First-principles data

IO4Rb (F-43m) | DFT (PBE) (remark: doubtful) | avg. NN distance rNN: 2.118 Å
Cs2I6Sn double perovskite, -2.25% axial strain along [111] at fixed cross-section | DFT (PBE) | avg. NN distance rNN: 3.192 Å | minimum first-shell distance around I: 2.907 Å | longest I–neighbour distance in the first coordination sphere: 2.907 Å
CCrNNb (P3m1), in the NbMoCN lattice | DFT (PBEsol) (remark: doubtful) | avg. NN distance rNN: 2.149 Å | mean distance between the chromium site and the 6 closest atoms: 2.133 Å
ordered Hf0.5Zr0.5VSiGe (Pmm2), -2.25% axial strain along [001] at fixed cross-section | DFT (PBEsol) | avg. NN distance rNN: 2.624 Å | minimum first-shell distance around Zr: 2.689 Å | longest Zr–neighbour distance in the first coordination sphere: 2.900 Å
CoHfSi4 (Amm2), in the HfTiSi4 lattice | DFT (PBEsol) | avg. NN distance rNN: 2.470 Å | mean distance between the cobalt site and the 10 closest atoms: 2.573 Å
ordered Sn0.5Ge0.5Se2 (P-3m1), under biaxial strain of +2% in the (0001) plane, other dimensions fixed | r²SCAN+D3(BJ) | avg. NN distance rNN: 2.662 Å | minimum first-shell distance around Se: 2.620 Å | longest Se–neighbour distance in the first coordination sphere: 2.703 Å
Al3AsPSb (Cm), in the Ga3PAsSb lattice | DFT (PBEsol) | avg. NN distance rNN: 2.423 Å | mean distance between the aluminum site and the 4 closest atoms: 2.486 Å
ordered Hg0.5Zn0.5S (P3m1), in the HgZnSe2 lattice | DFT (PBEsol) | avg. NN distance rNN: 2.490 Å | mean distance between the sulfur site and the 4 closest atoms: 2.555 Å
ordered Ge1.5Si1.5N4 (C2), -3% axial strain along [001] at fixed cross-section | DFT (PBEsol) | avg. NN distance rNN: 1.747 Å | minimum first-shell distance around Ge: 1.816 Å | longest Ge–neighbour distance in the first coordination sphere: 1.846 Å
Se2Ti (P-3m1), in the HfSe2 lattice | PBE+D3(BJ) | avg. NN distance rNN: 2.601 Å | mean distance between the titanium site and the 6 closest atoms: 2.601 Å
ordered Mg0.5Zn0.5S0.5Se0.5 (P3m1), in the CdZnSSe lattice | DFT (PBE) | avg. NN distance rNN: 2.491 Å | mean distance between the magnesium site and the 4 closest atoms: 2.554 Å
YBa2Cu3O7 (Pmmm), +0.75% shear strain between [010] and [100] | DFT (r2SCAN) | avg. NN distance rNN: 2.071 Å | minimum first-shell distance around Cu: 1.851 Å | longest Cu–neighbour distance in the first coordination sphere: 2.274 Å
Co6Fe5Ti (P2/m), +0.75% shear, axes [001] and [010] | DFT-LDA | avg. NN distance rNN: 2.385 Å | minimum first-shell distance around Fe: 2.373 Å | longest Fe–neighbour distance in the first coordination sphere: 2.848 Å
ordered Sn0.5Ge0.5Se0.75Te0.25 (Pm), +1.6% axial strain along [010] at fixed cross-section | rev-vdW-DF2 | avg. NN distance rNN: 2.708 Å | minimum first-shell distance around Sn: 2.787 Å | longest Sn–neighbour distance in the first coordination sphere: 3.515 Å
BrIn2P, two-dimensional structure, biaxially strained in plane by +1.2% | DFT (PBEsol) | avg. NN distance rNN: 2.654 Å | out-of-plane distance between the outermost atoms: 9.332 Å | minimum first-shell distance around P: 2.562 Å | longest P–neighbour distance in the first coordination sphere: 2.844 Å
CdO, two-dimensional structure | DFT (PBE) | avg. NN distance rNN: 2.230 Å | out-of-plane distance between the outermost atoms: 0.239 Å | a: 4.453 Å | mean distance between the cadmium site and the 4 closest atoms: 2.230 Å